Computed values

- Mg2InSbN4 (space group Pmn21): a calculation of effective masses (r2SCAN on HSE06's structure, without spin-orbit coupling) distance from the electrons' edge to the other spin's 0.00 eV, electrons' distance to the next band at their edge 2.31 eV, holes' least distance to the next band, among the states near their edge 0.00 eV, hole mass in the lightest direction 0.77 mₑ, hole mass in the heaviest direction 3.04 mₑ, distance from the holes' edge to the other spin's 0.00 eV
- TiGeTe4 (space group Cmc21): r2SCAN meta-GGA distance from the electrons' edge to the other spin's 0.00 eV, electrons' distance to the next band at their edge 0.00 eV, holes' least distance to the next band, among the states near their edge 0.02 eV, hole mass in the lightest direction 0.44 mₑ, hole mass in the heaviest direction 0.91 mₑ, distance from the holes' edge to the other spin's 0.00 eV
- SrGa4O7 (space group C2/c): a calculation of effective masses (r2SCAN on HSE06's structure, without spin-orbit coupling) distance from the electrons' edge to the other spin's 0.00 eV, electrons' distance to the next band at their edge 2.87 eV, holes' least distance to the next band, among the states near their edge 0.44 eV, hole mass in the lightest direction 0.95 mₑ, distance from the holes' edge to the other spin's 0.00 eV, holes' distance to the next band at their edge 0.51 eV
- PbB4O7 (space group Pmn21): a calculation of effective masses (r2SCAN on HSE06's structure, without spin-orbit coupling) distance from the electrons' edge to the other spin's 0.00 eV, electrons' distance to the next band at their edge 1.07 eV, holes' least distance to the next band, among the states near their edge 0.17 eV, hole mass in the lightest direction 1.51 mₑ, hole mass in the heaviest direction 2.59 mₑ, distance from the holes' edge to the other spin's 0.00 eV
- Na2ZnPtO4 (space group P2/m): a calculation of effective masses (r2SCAN on HSE06's structure, without spin-orbit coupling) distance from the electrons' edge to the other spin's 0.00 eV, electrons' distance to the next band at their edge 1.38 eV, holes' least distance to the next band, among the states near their edge 0.92 eV, hole mass in the lightest direction 0.75 mₑ, distance from the holes' edge to the other spin's 0.00 eV, holes' distance to the next band at their edge 1.13 eV
- SnIrSe (space group P21/c): r2SCAN meta-GGA distance from the electrons' edge to the other spin's 0.00 eV, electrons' distance to the next band at their edge 0.75 eV, holes' least distance to the next band, among the states near their edge 0.42 eV, hole mass in the lightest direction 0.29 mₑ, hole mass in the heaviest direction 0.51 mₑ, distance from the holes' edge to the other spin's 0.00 eV
- RbBaPS4 (space group Pnma): a calculation of effective masses (r2SCAN on HSE06's structure, without spin-orbit coupling) distance from the electrons' edge to the other spin's 0.00 eV, electrons' distance to the next band at their edge 0.22 eV, holes' least distance to the next band, among the states near their edge 0.00 eV, hole mass in the lightest direction 0.68 mₑ, hole mass in the heaviest direction 10.4 mₑ, distance from the holes' edge to the other spin's 0.00 eV
- Cd4SeS3 (space group Pmn21): a calculation of effective masses (r2SCAN on HSE06+D3's structure, without spin-orbit coupling) distance from the electrons' edge to the other spin's 0.00 eV, electrons' distance to the next band at their edge 1.55 eV, holes' least distance to the next band, among the states near their edge 0.00 eV, hole mass in the lightest direction 1.00 mₑ, hole mass in the heaviest direction 1.49 mₑ, distance from the holes' edge to the other spin's 0.00 eV